{"formula": "C6H18BGaO", "sg": "P21/c, monoclinic", "case": "at 1 GPa", "xc": "revPBE0", "theoretical Eg^dir [eV]": 7.936}
{"formula": "W2Mo2S7Te", "sg": "P3m1, trigonal", "case": "+1.6% uniaxial strain along [11-20], other dimensions held", "xc": "HSE06+D3", "theoretical Eg^dir [eV]": 1.429, "harmonic mean of the directional hole effective masses [mₑ]": 1.156, "E_strained − E_unstrained [meV per atom]": 2.866, "σ_uniaxial (tensile > 0) [GPa]": 3.638}